Q: What does DFT (PBEsol) give for Zn substituting for Co in LaRh2CoB [P2/m] (1 in 6)?
A: The substitution energy is -0.17 eV.